Computed values

CaRh2O6 (P-31m) was studied in PBEsol+DMFT, where its largest lasting moment of a d shell in the paramagnet equals 0.435 μB, its largest instantaneous moment of a d shell equals 1.539 μB and its mass enhancement of the quasiparticles equals 1.305.
Within PBEsol+DMFT, trigonal Ni9W2Cr (No. 164) is found to have a largest lasting moment of a d shell in the paramagnet of 3.997 μB and a largest instantaneous moment of a d shell of 4.132 μB.
Within PBEsol+DMFT, tetragonal AlNi2AgO4 (No. 121) ((110) biaxial strain, ε = +2.4%) is found to have a largest lasting moment of a d shell in the paramagnet of 1.890 μB and a largest instantaneous moment of a d shell of 1.923 μB.
Within PBEsol+DMFT, cubic InRh2Li (No. 225) is found to have a largest lasting moment of a d shell in the paramagnet of 0.085 μB, a largest instantaneous moment of a d shell of 1.139 μB and a mass enhancement of the quasiparticles of 1.193.
anti-CdI2-type Ti2O (No. 164) (+2% axial strain along [1-100] at fixed cross-section) was studied in PBEsol+DMFT, where its largest lasting moment of a d shell in the paramagnet equals 0.084 μB, its largest instantaneous moment of a d shell equals 1.578 μB and its mass enhancement of the quasiparticles equals 1.228.
Within PBEsol+DMFT, orthorhombic FeB (No. 63) (under +4.5% shear between [100] and [001]) is found to have a largest lasting moment of a d shell in the paramagnet of 0.982 μB, a largest instantaneous moment of a d shell of 1.925 μB and a mass enhancement of the quasiparticles of 2.735.
Within PBEsol+DMFT, trigonal Ti2HfSiC4 (No. 156) (under biaxial strain of +1.6% in the (0001) plane, other dimensions fixed) is found to have a largest lasting moment of a d shell in the paramagnet of 0.000 μB and a largest instantaneous moment of a d shell of 1.474 μB.
Within PBEsol+DMFT, rhombohedral TiF (No. 166) is found to have a largest lasting moment of a d shell in the paramagnet of 0.062 μB, a largest instantaneous moment of a d shell of 1.552 μB and a mass enhancement of the quasiparticles of 1.248.
tetragonal MoZr5Si4 (No. 83) was studied in PBEsol+DMFT, where its largest lasting moment of a d shell in the paramagnet equals 0.065 μB, its largest instantaneous moment of a d shell equals 1.747 μB and its mass enhancement of the quasiparticles equals 1.018.
L12 MnPd3 (Pm-3m) was studied in PBEsol+DMFT, where its largest lasting moment of a d shell in the paramagnet equals 4.114 μB and its largest instantaneous moment of a d shell equals 4.194 μB.
Within PBEsol+DMFT, monoclinic CuRhTe4 (No. 10) is found to have a largest lasting moment of a d shell in the paramagnet of 0.043 μB, a largest instantaneous moment of a d shell of 1.144 μB and a mass enhancement of the quasiparticles of 1.020.
Within PBEsol+DMFT, tetragonal PdCo2Sc3 (No. 123) is found to have a largest lasting moment of a d shell in the paramagnet of 0.327 μB, a largest instantaneous moment of a d shell of 1.439 μB and a mass enhancement of the quasiparticles of 1.514.
Within PBEsol+DMFT, trigonal Co3Fe2Ge (No. 164) is found to have a largest lasting moment of a d shell in the paramagnet of 2.579 μB and a largest instantaneous moment of a d shell of 2.779 μB.
B20 MnSi was studied in PBEsol+DMFT, where its largest lasting moment of a d shell in the paramagnet equals 0.798 μB, its largest instantaneous moment of a d shell equals 2.035 μB and its mass enhancement of the quasiparticles equals 1.981.
Within PBEsol+DMFT, orthorhombic CdPd2Pt (No. 65) is found to have a largest lasting moment of a d shell in the paramagnet of 0.043 μB, a largest instantaneous moment of a d shell of 0.629 μB and a mass enhancement of the quasiparticles of 1.035.
trigonal NbSi5C6 (No. 156) was studied in PBEsol+DMFT, where its largest lasting moment of a d shell in the paramagnet equals 0.164 μB, its largest instantaneous moment of a d shell equals 1.634 μB and its mass enhancement of the quasiparticles equals 1.084.
orthorhombic PdKCsCl4 (No. 47) was studied in PBEsol+DMFT, where its largest lasting moment of a d shell in the paramagnet equals 0.024 μB and its largest instantaneous moment of a d shell equals 0.807 μB.
VGeAs (I4mm) (on the lattice of NbGeAs) was studied in PBEsol+DMFT, where its largest lasting moment of a d shell in the paramagnet equals 0.420 μB, its largest instantaneous moment of a d shell equals 1.979 μB and its mass enhancement of the quasiparticles equals 1.392.
AlV2C MAX phase was studied in PBEsol+DMFT, where its largest lasting moment of a d shell in the paramagnet equals 0.155 μB, its largest instantaneous moment of a d shell equals 1.791 μB and its mass enhancement of the quasiparticles equals 1.216.
Within PBEsol+DMFT, orthorhombic VW3C4 (No. 38) is found to have a largest lasting moment of a d shell in the paramagnet of 0.163 μB, a largest instantaneous moment of a d shell of 1.743 μB and a mass enhancement of the quasiparticles of 1.082.
orthorhombic W3TiCN3 (No. 25) was studied in PBEsol+DMFT, where its largest lasting moment of a d shell in the paramagnet equals 0.059 μB, its largest instantaneous moment of a d shell equals 1.430 μB and its mass enhancement of the quasiparticles equals 1.021.
tetragonal AlRuW (No. 107) was studied in PBEsol+DMFT, where its largest lasting moment of a d shell in the paramagnet equals 0.035 μB, its largest instantaneous moment of a d shell equals 1.463 μB and its mass enhancement of the quasiparticles equals 1.052.
Within PBEsol+DMFT, tetragonal Ga5RuLa (No. 123) is found to have a largest lasting moment of a d shell in the paramagnet of 0.075 μB, a largest instantaneous moment of a d shell of 1.446 μB and a mass enhancement of the quasiparticles of 1.051.
tetragonal ordered NiAl0.5Ga0.5 (No. 123) was studied in PBEsol+DMFT, where its largest lasting moment of a d shell in the paramagnet equals 0.043 μB, its largest instantaneous moment of a d shell equals 0.942 μB and its mass enhancement of the quasiparticles equals 1.175.
Within PBEsol+DMFT, ScV3O6 (R3) is found to have a largest lasting moment of a d shell in the paramagnet of 1.917 μB and a largest instantaneous moment of a d shell of 2.144 μB.
Within PBEsol+DMFT, tetragonal WNbCN (No. 109) is found to have a largest lasting moment of a d shell in the paramagnet of 0.031 μB, a largest instantaneous moment of a d shell of 1.616 μB and a mass enhancement of the quasiparticles of 1.035.
tetragonal Ni2ZrP2 (No. 139) was studied in PBEsol+DMFT, where its largest lasting moment of a d shell in the paramagnet equals 0.021 μB, its largest instantaneous moment of a d shell equals 0.952 μB and its mass enhancement of the quasiparticles equals 1.075.
hexagonal Ag3CuTi2 (No. 187) was studied in PBEsol+DMFT, where its largest lasting moment of a d shell in the paramagnet equals 0.304 μB, its largest instantaneous moment of a d shell equals 1.710 μB and its mass enhancement of the quasiparticles equals 1.256.
Within PBEsol+DMFT, rhombohedral Ni3C (+1% [11-20] uniaxial strain) is found to have a largest lasting moment of a d shell in the paramagnet of 0.064 μB, a largest instantaneous moment of a d shell of 1.051 μB and a mass enhancement of the quasiparticles of 1.354.
Within PBEsol+DMFT, tetragonal MgNi2FeN (No. 123) is found to have a largest lasting moment of a d shell in the paramagnet of 1.962 μB and a largest instantaneous moment of a d shell of 2.348 μB.
LiRhS2 (P-3m1) was studied in PBEsol+DMFT, where its largest lasting moment of a d shell in the paramagnet equals 0.036 μB and its largest instantaneous moment of a d shell equals 1.161 μB.
Within PBEsol+DMFT, monoclinic TaFeTe3 (No. 11) is found to have a largest lasting moment of a d shell in the paramagnet of 2.099 μB and a largest instantaneous moment of a d shell of 2.461 μB.